DFT results

We ran TASK on In on Al's site near the interface of amorphous Al2O3 on amorphous InGaZn4O7 (5.1 Å into the amorphous Al2O3 from interface 2, at a site bonded to 5 O) (remark: one site in one model; shallow levels aren't counted) and found that its stable charge across the gap of amorphous InGaZn4O7 is 0.00 e. We ran HISS on Zn_i point defect near the interface of a-HfO$_{2}$ on a-InGaZn$_{4}$O$_{7}$ (3.9 Å into the amorphous InGaZn4O7 from interface 2, bonded to 4 O at charge +2) (remark: one site in one model; shallow levels aren't counted; the defect moves or rebonds away from this site) and found that its stable charge across the gap of amorphous InGaZn4O7 is 2 e.